Simulation summary

[r2SCAN meta-GGA] Zr3W(P2O7)4 [P1] (remark: the magnetic order is undecided): largest atomic moment = 0.89 μB, magnetisation = 0.04 T, lead of parallel spins over the best other order = 0.0 meV per magnetic atom
[r2SCAN meta-GGA] (100)-oriented Zr7N8 surface [Fm-3m] (remark: on the Zr3N4 side of (100), next to N and Zr): barrier to splitting gaseous H2 in r2SCAN = 0.322 eV, barrier to splitting adsorbed H2 in r2SCAN = 0.46 eV, transition-state energy for splitting H2 in r2SCAN = 0.32 eV, energy of H2's fragments side by side in r2SCAN = -0.43 eV